At the TASK on r2SCAN+rVV10 geometries level, Sb-substituted 2H-WS2 (P63/mmc, 2.08% of S replaced, N_Sb = 7.7×10²⁰ cm⁻³) (bulk layered crystal, periodic array of neutral dopants, at the undoped r2SCAN+rVV10 lattice, no spin-orbit coupling) (remark: not checked against measurements) shows a ratio of doped to pristine band group velocity at the Fermi level, with supercell folding corrected for of 0.85, a spectral weight retained by the unfolded band at EF of 74 %, a Sb contribution to the band at the Fermi level of 7.1 % and a site-projected band weight at the Fermi surface (replaced atom, before doping) of 0.7 %.

At the r2SCAN level, Au in solid solution in Nb2N (diniobium nitride) in P-31m (rich limits set by the pure elements or spontaneous vacancies, ignoring other compounds) (remark: not checked against measurements; a lower, disordered structure isn't counted; this route is in doubt) shows an equilibrium interstitial diffusion activation energy Q in the Nb-rich limit, measured from its lowest-energy site of 4.44 eV and an equilibrium interstitial diffusion activation energy Q in the N-rich limit, measured from its lowest-energy site of 6.02 eV.

According to HISS, a pair made of Mg incorporated on the Ga sublattice and a Ga vacancy defect in β-gallium(III) oxide in C2/m (on the Ga site with 4 O neighbours at a mean 1.84 Å and the Ga site with 6 O neighbours at a mean 2.00 Å, net spin 2 μB at charge -2 and 1 μB at charge -3, in a metastable form at charge -3) (remark: the pair isn't bound at some charges; its two charges lie on unlike sites; such barriers missed their lab check, and real ones can be far lower) has a classical thermal barrier for electron capture from the 1D configuration-coordinate model, starting charge state -2 of 0.08 eV and a Marcus activation energy for electron capture by the defect in charge state -2 of 0.08 eV.

At the r2SCAN+rVV10 level, a cluster of 4 Bi atoms on the bare TiC(100) surface (lowest heaped or upright form) shows a shortest Bi-Bi bond length in the cluster of 2.98 Å, a shortest distance to a surface C atom of 2.29 Å, an overall charge state of the cluster from Bader charge analysis of 0.52 e, a cluster net spin magnetic moment from Hirshfeld analysis of 0.0 μ_B and a cluster–support adhesion energy, E_adh (gas-phase cluster fixed in the adsorbed geometry as reference, positive for binding) of 4.87 eV.

At the ωB97M-V//r2SCAN+rVV10 level, acetic acid adsorbed on GaAs(100)-(2×2), ending in As-S pairs (coverage 0.78 per nm², intact) (remark: not checked against measurements) shows an adsorbate binding energy Eb (more negative = stronger binding) of -0.78 eV.

According to HSE06, a pair made of a substitutional In atom and interstitial Ni in Si (silicon) (net spin 1 μB at charge 0 and 0 μB at charge -1, in a metastable form at charge 0) has a ΔQ (0/-1) of 0.99 amu^½ Å and a ΔR_max between charge states 0 and -1 of 0.07 Å.

At the r2SCAN molecular dynamics level, the recoil ejection of Br from the surface of (001) face of monoclinic HfO2, reconstructed while bare and then modified by replacing O with 2 Br at 0.9 per nm² (kick along the outward normal to the Br atom, which has 1 Br-Hf bond to the surface and is outermost, 1.06 nm² cell at 0 K, one trajectory after a recoil of 6.005 eV) (remark: the fragment may still share charge with the slab where its flight was stopped) shows a net upward shift of the bromine atom 14.9 fs into the trajectory of 0.55 Å, a net upward shift of the bromine atom 30.66 fs into the trajectory of 1.09 Å, a net upward shift of the bromine atom 45.26 fs into the trajectory of 1.53 Å, a net upward shift of the bromine atom 63.26 fs into the trajectory of 2.01 Å, a net upward shift of the bromine atom 84.26 fs into the trajectory of 2.50 Å and a net upward shift of the bromine atom 111.26 fs into the trajectory of 3.05 Å.

According to HSE06, F on O's site next to Hf on Zr's site in monoclinic ZrO2 in P21/c (charge 0, spin 1/2, on the O site with 3 Zr at a mean 2.09 Å, about C1 symmetry, nucleus: Zr with 7 O at 2.07 to 2.26 Å, 3.39 Å from the atom with the most spin) (remark: hardly checked against measurements for such a metal; much of the isotropic part may be the PAW potential's error; the isotropic part is numerically unsure by about 3 MHz; the orbital term is left out, and may be large; the isotropic part lacks core polarization) has a zirconium-91 principal hyperfine coupling (smallest in magnitude) of -4.27 MHz, a ⁹¹Zr hyperfine interaction tensor eigenvalue of second-largest magnitude of -7.04 MHz and a ⁹¹Zr principal hyperfine coupling constant of largest magnitude of -7.59 MHz.

At the r2SCAN level, a Zn atom (with a share of the trapped electrons; neighbours O at 1.96, 2.07 and 2.16 Å; nearest metal Ga at 2.42 Å; 1.78 Å from the defect) at an O vacancy with one H 2.2 Å away (charge -1; as H on metal; the missing O was bonded to 1 In, 1 Ga and 2 Zn; the metals nearest to the vacant site are Ga at 1.7 Å, Zn at 1.8 Å, Zn at 2.3 Å, In at 2.4 Å and Zn at 2.9 Å) in amorphous InGaZnO4 cooled from the melt at 3 K/ps (remark: such values missed their lab check; a learned potential made the glass; metals trap two of the electrons, and in HSE06 such forms are almost never as stable as charge +1) shows a nuclear quadrupole coupling constant C_Q of ⁶⁷Zn of 23.3 MHz and a quadrupolar asymmetry of 0.69.

According to r2SCAN, Fe incorporated on the Si sublattice in Si2CN4 (silicon carbodiimide nitride) in Aea2 (remark: this charge state isn't settled) has a shortest Fe–N separation, defect charge +1 of 1.80 Å and a displacement of Fe from the lattice site in charge state +1 of 0.09 Å.

According to B2GP-PLYP-D3(BJ)//ωB97X-D3(BJ), the gas-phase dissociation MnCp(CO)(NCMe) → Mn(CO)(NCMe) + Cp (NCMe: acetonitrile) (remark: not checked against measurements; a ground state's spin is unsure; spin-contaminated) has a bond dissociation energy (BDE) at 0 K of 3.31 eV.

According to r2SCAN+rVV10//rev-vdW-DF2, HI* + O* → OH* + I* on an Si/Ti-terminated Ti5Si3(0001) slab (remark: the same calculation in rev-vdW-DF2 missed its lab check; run without spin, with rev-vdW-DF2's change with spin added; the program warned about an electronic state; an adsorbed atom has sunk below the surface; the barrier may be far too high, as the path may not begin at the reactant's lowest pose) has a barrier height from the separately adsorbed reactants of 0.69 eV.

At the PBEsol ΔSCF on r2SCAN+rVV10 geometries level, an Al atom (bonded to 4 Cl) of intact adsorbed Al2Cl6 on clean Cu(111) surface (coverage 1.14 per nm²) (remark: not checked against measurements; partly dissociated, with a bond stretched by over 18%; at best metastable, as a reacted form is lower) shows a shift in Al 2p3/2 core ionisation energy (binding energy plus adsorbate-free surface work function) relative to aluminum attached to 4 Cl in Al2Cl6 gas of -2.37 eV.

At the HSE06 on r2SCAN geometries level, an O atom (bonded to 1 In, 1 Ga and 2 Zn at 1.84 to 2.37 Å) in amorphous In-Ga-Zn oxide (In:Ga:Zn = 2:3:1) (defect-free, quenched sample 6) (remark: such values missed their lab check; a learned potential made the glass) shows a C_Q (e²qQ/h) of ¹⁷O of -3.05 MHz.

According to HSE06, an O vacancy with extra NH, near the a-SiO2/a-InGaZnO4 interface (6.4 Å into the amorphous InGaZnO4 from interface 1) (remark: one site in one model; the passivant doesn't stay bonded at the defect; this method missed its lab check) has a Fermi-contact term A_iso for N-14, atom of highest spin density, q = +5 of 47.5 MHz.

According to RPBE//rev-vdW-DF2, the reaction Ta((CH3)3CN)(N(CH3)2)2(NH2)* → Ta((CH3)3CN)(HN(CH3)2)(N(CH3)2)(NH)* on N-terminated ε-TaN(10-11) (remark: this method puts whole depositions too far uphill) has a reaction energy with each species adsorbed separately of -0.15 eV.

At the r2SCAN+rVV10 level, the band of the bend of OH bonded to Si (mixed with the antisymmetric Si-O stretch of OH bonded to Si; the 3rd highest in wavenumber of 3 such; one mode per cell) at the reacting site before the step O-H* + (O)2Hf(NEtMe)2* → (O)3Hf(NEtMe)* + HNEtMe (earlier: Hf(NEtMe)4 binds at O-H and loses NEtMe as HNEtMe, then the grafted group loses NEtMe as HNEtMe to another O-H) on amorphous SiO2 surface carrying 4.1 × 10¹⁴ OH/cm² (1.5 nm² cell) (remark: not checked against measurements; one small patch, and a learned potential made the glass) shows an IIR per cell (E ⊥ surface) of 0.2 km/mol.

According to ωB97M-V//ωB97X-D3(BJ), the reactant complex of the gas-phase oxidative addition Rh(Me-amd)(CO) + CH3CH2I → Rh(Me-amd)(C2H5)I(CO) (singlet; Me-amd: N,N'-dimethylacetamidinate) (remark: not checked against measurements) has a ΔH_298 with respect to the isolated reactants of -107.1 kJ mol⁻¹.

According to r2SCAN+rVV10//rev-vdW-DF2, the reaction Co(iPr-dad)2* → Co(CH3CH(CH3)NCHCNCH(CH3)CH3)(iPr-dad)* + H* on Co/Si-terminated CoSi(100) precovered with 2.6 CH3 per nm² (1.56 nm² cell, iPr-dad: 1,4-diisopropyl-1,4-diazabutadiene) (remark: the same calculation in rev-vdW-DF2 missed its lab check on clean surfaces' barriers; the energy of spin polarization is rev-vdW-DF2's; the slab's lower magnetic state isn't used) has a transition-state energy relative to that on the clean surface, both referenced to the gas phase of 0.39 eV.

At the r2SCAN+rVV10 on r2SCAN geometries level, cleavage along the (100) plane of Pt3Ti in Pm-3m (L12 structure, cut between atomic planes 1.96 Å apart, with Pt and Ti outermost on one side and Pt on the other) (remark: not checked against measurements) shows a Griffith work of fracture after relaxation in a 1×1 in-plane cell (both fracture surfaces together) of 5.38 J m-2, an ideal work of separation W_sep to create two unrelaxed surfaces of 5.67 J m-2 and a peak cohesive stress in unrelaxed cleavage, approximated by the stress at r2SCAN's peak-stress opening of 36.9 GPa.

According to HSE06-D3(BJ)//r2SCAN+rVV10, the ligand transfer F* + SiHCl(CH3)2 → Cl* + SiHF(CH3)2, which hands Cl to a top Al atom (originally bonded to 5 F) on α-AlF3(11-20) (1.39 nm² cell) (remark: not checked against measurements) has an E_ads before reaction (negative = bound) of -1.02 eV and a reaction energy before product desorption, relative to the separated reactants of -0.67 eV.

According to r2SCAN molecular dynamics, one impact of a neutral 5 eV O atom on rearranged amorphous Si3N4 with F and NH (incident along the normal, on a line that passes 1.77 Å from H 0.7 Å above the top and 1.30 Å from N at the top, slab at 0 K, at the moment of the greatest force on the projectile) (remark: one trajectory, not a mean; a learned potential made the glass) has a net force on the projectile of 19.1 eV/Å, a separation between the projectile and its nearest Si neighbour of 1.39 Å and a vertical distance of the projectile below the host's top atom (negative above it) of 0.14 Å.

At the HSE06 level, an O atom (bonded to 1 H at 1.00 Å, 1 C at 1.52 Å and 1 Si at 1.84 Å; bonded to the added H; 1.1 Å into the amorphous SiO2 from the interface) at interstitial H (charge +1; 1.3 Å into the amorphous SiO2 from the interface) in a stack of SiO2 film on (1-100)-oriented 4H-SiC (remark: one small model of the interface) shows a net charge on O from ground-state IAO population analysis of -0.51 e.

According to rev-vdW-DF2, Al(EtCp)(CH3) adsorbed on Al-terminated Ni2Al3(10-11) (remark: an adsorbate's ring lies on the surface, and has nearly left its metal) has a ΔWF on adsorption, 1.21 nm² per adsorbate of -0.23 eV and a highest harmonic vibrational frequency of the adsorbate of 3009 1/cm.